Computed values

Compound	Space group	System	Functional	Remark	Result
CdIn2O4	I41/amd	Li substituting for In, 1 in 8	WC	-	net spin moment of the cell 2 μB; largest spin moment on one atom 0.231 μB
orthorhombic Ti₂Cl₃I₃	Amm2	Ti-site Ru, 1 in every 8 substituted	SOGGA	doubtful: the moment doesn't fit the electron count, so bands are partly filled on this k-mesh	net spin moment of the cell 2.499 μB; largest spin moment on one atom 0.869 μB
triclinic CaGe₂O₅	-	Ge-site Ir (site 3 of 3), 1 in every 8 substituted	AM05	-	net spin moment of the cell 1 μB; largest spin moment on one atom 0.567 μB
orthorhombic GaAl₃P₂As₂	Cmm2	neutral P monovacancy, 32 atoms/cell	GGA-PBEsol	doubtful	net spin moment of the cell 0.333 μB; largest spin moment on one atom 0.044 μB
orthorhombic Ga₃NAs₂	Pmm2	neutral As monovacancy (site 1 of 3), 24 atoms/cell	r²SCAN	doubtful	net spin moment of the cell 0.331 μB; largest spin moment on one atom 0.038 μB
tetragonal AgCuAsO₄	I4̄	neutral antisite Ag on the Cu sublattice, 28 atoms/cell	r²SCAN	doubtful	net spin moment of the cell 2 μB
NaNbO3	R3c	neutral O vacancy, 40-atom cell	r²SCAN	doubtful: the moment doesn't fit the electron count, so bands are partly filled on this k-mesh	net spin moment of the cell 1.111 μB; largest spin moment on one atom 0.112 μB
trigonal Cd₅Zn₃S₇Se	P3m1	S-site P (site 5 of 7), 1 in every 21 substituted	GGA-PBEsol	doubtful	net spin moment of the cell 0.389 μB; largest spin moment on one atom 0.073 μB